DFT results

| formula | system | functional | remark | result |
|---|---|---|---|---|
| molybdenum (321) substrate carrying an adsorbed layer of atomic fluorine | A = 1.11 nm² | RPBE//rev-vdW-DF2 | - | average formation energy per adsorbate at a coverage of 17.1 nm⁻², relative to gas-phase F₂ -3.39 eV; average formation energy per adsorbate at a coverage of 18.0 nm⁻², relative to gas-phase F₂ -3.31 eV |
| (CH₃)₃CN adsorbed on Si-terminated tetragonal MoSi₂(112) | A = 1.24 nm² | RPBE//rev-vdW-DF2 | not checked against measurements; the surface itself rearranges; a forced packing, past saturation | mean energy of formation per adspecies at a surface density of 4.8 nm⁻², relative to CH₄(g), NH₃(g) and H₂(g) 5.46 eV |
| iridium (111) substrate carrying an adsorbed layer of atomic carbon | A = 1.03 nm² | r2SCAN+rVV10//rev-vdW-DF2 | - | E_form per adsorbate (mean, 11.6 nm⁻², reference states CH₄(g), H₂(g)) 2.66 eV; E_form per adsorbate (mean, 12.6 nm⁻², reference states CH₄(g), H₂(g)) 2.83 eV |
| an adlayer of atomic Ti on Si-terminated C54-TiSi2(111) | 1.36 nm² cell | RPBE//rev-vdW-DF2 | not checked against measurements; the surface itself rearranges; at best metastable in rev-vdW-DF2; lies above a mixture of thinner and denser layers in rev-vdW-DF2; may be far too high, as forms that rebuild the surface were set aside | average formation energy per adsorbed species at 8.8 per square nanometre, referred to solid titanium 0.00 eV |
| ruthenium (0001) substrate carrying an adsorbed layer of atomic chlorine | A = 1.02 nm² | r2SCAN+rVV10//rev-vdW-DF2 | a forced packing, past saturation | average formation energy per adsorbate at a coverage of 12.8 nm⁻², relative to gas-phase Cl₂ -1.65 eV |
| an adlayer of atomic Si on Co/Si-terminated CoSi2(110) | 1.21 nm² cell | RPBE//rev-vdW-DF2 | not checked against measurements; lies above a mixture of thinner and denser layers in rev-vdW-DF2 | E_form per adsorbate (mean, 2.5 nm⁻², reference states SiH₄(g), H₂(g)) -0.06 eV; E_form per adsorbate (mean, 4.9 nm⁻², reference states SiH₄(g), H₂(g)) -0.11 eV; E_form per adsorbate (mean, 7.4 nm⁻², reference states SiH₄(g), H₂(g)) -0.06 eV; E_form per adsorbate (mean, 9.9 nm⁻², reference states SiH₄(g), H₂(g)) -0.07 eV |
| adlayer of NiCp on Ni/Si-terminated NiSi(111) | A = 1.16 nm² | optB88-vdW//rev-vdW-DF2 | not checked against measurements | adlayer formation energy per adsorbate at 0.9/nm², with bulk Ni, gaseous CH₄ and gaseous H₂ as reference states 4.07 eV; adlayer formation energy per adsorbate at 1.7/nm², with bulk Ni, gaseous CH₄ and gaseous H₂ as reference states 4.08 eV; adlayer formation energy per adsorbate at 2.6/nm², with bulk Ni, gaseous CH₄ and gaseous H₂ as reference states 4.10 eV; adlayer formation energy per adsorbate at 3.5/nm², with bulk Ni, gaseous CH₄ and gaseous H₂ as reference states 4.51 eV; adlayer formation energy per adsorbate at 4.3/nm², with bulk Ni, gaseous CH₄ and gaseous H₂ as reference states 4.92 eV |
| rhodium (211) substrate carrying an adsorbed layer of atomic nitrogen | A = 1.07 nm² | r2SCAN+rVV10//rev-vdW-DF2 | the slab's lower magnetic state isn't used | average formation energy per adsorbate at a coverage of 0.9 nm⁻², relative to gas-phase N₂ -0.79 eV; average formation energy per adsorbate at a coverage of 3.7 nm⁻², relative to gas-phase N₂ -0.57 eV; average formation energy per adsorbate at a coverage of 5.6 nm⁻², relative to gas-phase N₂ -0.42 eV; average formation energy per adsorbate at a coverage of 7.5 nm⁻², relative to gas-phase N₂ -0.26 eV |